{"formula": "bare TiN(100) vs. amorphous SiO2 (4.1 OH nm⁻²)", "case": "initial uptake of bis(cyclopentadienyl)dihydridomolybdenum after the inhibitor aniline (100 Pa; a full layer wherever it stays), precursor at 10 Pa", "xc": "transition-state theory on rev-vdW-DF2//r2SCAN+rVV10 (no better than guessing on published processes)", "remark": "this method missed its lab check on sticking probabilities; first steps on ideal surfaces, not a film's selectivity; one patch of a glass that a learned potential made; the slab has a lower form; this approach missed its lab check on selectivity; uptake on SiO2 may be too high; uptake on TiN(100) is rough", "log10 of the uptake rate ratio, TiN(100) versus SiO2, 350 °C": -32.5}